DFT results

When one fluorine atom introduced into the amorphous TaN structure (averaged over the simulated samples) is calculated with r²SCAN (remark: not checked against measurements; an unconverged hop may be higher; leaves out a cell with no converged saddle; a learned potential made the glass), the zero-point correction to the activation energy of permeation (from F2 gas) is 0.03 eV and the zero-point correction to the activation energy of diffusion is 0.00 eV.

We ran r²SCAN on one hydrogen atom introduced into the amorphous Ti35Al15N50 structure (averaged over the simulated samples) (remark: not checked against measurements; one hop may have a higher saddle; a learned potential made the glass) and found that its zero-point correction to the activation energy of permeation (from H2 gas) is 0.04 eV and its zero-point correction to the activation energy of diffusion is -0.05 eV.